Simulation summary

Crystal & Method & Remark & Result \\
\hline
a single H adatom on bare θ-TaN(0001), ending in Ta & rev-vdW-DF2 & - & adatom–Ta bond length (shortest) at the most stable site 2.00 Å; vertical adatom height in the most favourable adsorption site, referenced to the clean surface's outermost atom 1.08 Å; QTAIM (Bader) charge at the minimum-energy site -0.62 e; absolute Hirshfeld spin moment of the adatom at its most stable site 0.00 μ_B \\
single Mo adatom on Ti-substituted Ta(110) (Ti in 1/4 of the top layer) & PBEsol & the added element's arrangement is assumed & adatom–Ta bond length (shortest) at the lowest-barrier diffusion transition state 2.38 Å; adatom height at the transition state of the easiest hop, relative to the clean surface's outermost atom 1.78 Å; net Bader charge at the saddle point of the lowest-energy hopping path -0.44 e; magnitude of the adatom's Hirshfeld spin moment at the transition state of the lowest-barrier hop 0.00 μ_B \\